HSE06+D3(BJ) gives trigonal Sn3S2Se4 [No. 156] a calculated lowest direct bandgap of 1.731 eV.
MACE-MPA-0 (machine-learned potential) predicts that rhombohedral Zn2Ti2C [No. 166] has a V/N of 14 A^3/atom.
DFT (PBEsol) gives Sr4Zr3PbO12 [Im-3m] a V/N of 14 A^3/atom.
hybrid DFT (HSE06) gives cubic ZnPtPdSc [No. 216] a formation energy from the elements of -1.0 eV atom⁻¹.
DFT (PBEsol) gives hexagonal Ti2NP [No. 194] a N(E) within ~0.2 eV of EF of 0.261 states/eV per atom, a Voigt–Reuss–Hill shear modulus of 141.5 GPa, a Hill-averaged Young's modulus of 347.7 GPa, a c11 of 347.9 GPa, a c12 of 119.3 GPa and a c13 of 148.2 GPa.
rev-vdW-DF2 predicts that Ba2IrZnN [P4/mmm] (+2% uniaxial strain along [110]) (remark: without LO-TO splitting) has a top zone-centre optical mode of 786 1/cm.
HSE06+D3 gives triclinic SICl [No. 1] (at the lattice parameters of SeICl) a frequency of the lowest Γ-point optical mode (negative values denote imaginary frequencies) of 30.30 1/cm.
DFT (PBEsol) gives hexagonal Ni2W [No. 191] a K0 of 280 GPa.
PET-OMAD-S+D3(BJ) (machine-learned potential) gives orthorhombic AuC2N3 [No. 63] a K0 of 30 GPa.
DFT (r2SCAN) predicts that tetragonal CuNa2CsO2 [No. 139] (remark: doubtful) has an orientationally averaged effective hole mass (harmonic average) of 2.926 m0.
r2SCAN+rVV10 gives trigonal MoZrSe3Te [No. 156] (remark: without LO-TO splitting) a top zone-centre optical mode of 327 1/cm.
DFT (PBEsol) gives SrCuO2 [Cmcm] (-3% biaxial strain in the (010) plane, other dimensions held) (remark: doubtful: a missing or small moment may come from starting with too little spin, or none) a N(E) within ~0.2 eV of EF of 0.169 states/eV per atom.